Calculated properties

| formula | system | theory | inertial (conductivity) effective mass at 300 K with 10²⁰ electrons/cm³ [m₀] | maximum n-type power factor at 300 K (τ = 10 fs) [μW/(cm K²)] | best-axis power factor S²σ at optimal electron doping at 300 K for a relaxation time of 10 fs [μW/(cm K²)] | inertial (conductivity) effective mass at 300 K with 10²⁰ holes/cm³ [m₀] | maximum p-type power factor at 300 K (τ = 10 fs) [μW/(cm K²)] | peak thermoelectric power factor (PF) for holes along the most favourable axis at 300 K with a constant relaxation time of 10 fs [μW/(cm K²)] |
|---|---|---|---|---|---|---|---|---|
| stannite Cu2CdSnS4 | temperature: 300, doping: 20 | r2SCAN with spin-orbit coupling | 0.29 | 1.0 | 1.2 | 1.06 | 16.0 | 17.1 |